At the r2SCAN+U level, Li4NiWO6 (C2) shows a volume of 9 Å³/atom.
According to r2SCAN meta-GGA, hexagonal FeAm4OS6 (P63mc, hexagonal) has a states at the Fermi level per eV per atom of its element (Fe 3d) of 0.82, a states at the Fermi level per eV per atom of its element (Am 6d) of 0.10, a states at the Fermi level per eV per atom of its element (Am 5f) of 1.90, a states at the Fermi level per eV per atom of its element (O 2p) of 0.31 and a states at the Fermi level per eV per atom of its element (S 3p) of 0.23.
At the r2SCAN meta-GGA level, YCoIr (Imma) shows a sizes of spin moments (with spin-orbit coupling, Co) of 1.84 μB, a sizes of spin moments (with spin-orbit coupling, Ir) of 0.27 μB and a net spin moment (with spin-orbit coupling) of 1.75 μB per formula unit.
At the HSE06 hybrid DFT level, tetragonal Cs2SeCl2F4 (I4/mmm, tetragonal) shows a computed least direct gap of 3.48 eV and a computed band gap with spin-orbit coupling of 3.46 eV.
At the r2SCAN meta-GGA level, RbYbZrF7 (Cmcm) shows an energy above hull of 1 meV/atom, a cohesive energy of 5.36 eV/atom, a density of 4.81 g/cm³ and a formation energy with spin-orbit coupling of -3.897 eV/atom.
At the r2SCAN meta-GGA level, Y5Ni2Te (I4/mcm) shows a unscreened plasma energy of free electrons of 2.08 eV, a lowest plasmon of 13.67 eV, a plasmonic quality −ε1/ε2 at 633 nm of 0.02, a sunlight absorbed by an opaque piece of 45 %, a daylight through a 10 nm film of 30 % and a width of hyperbolic range of 0.00 eV.
According to r2SCAN+rVV10, Lu2CdSe4 (Fd-3m) has a mean Bader charge (Lu) of 1.93 e, a mean Bader charge (Cd) of 0.89 e and a mean Bader charge (Se) of -1.19 e.
At the r2SCAN meta-GGA level, Sc2OsTl (P4/mmm) shows a mean Bader basin volume (Sc) of 11.1 Å³, a mean Bader basin volume (Os) of 27.1 Å³ and a mean Bader basin volume (Tl) of 29.7 Å³.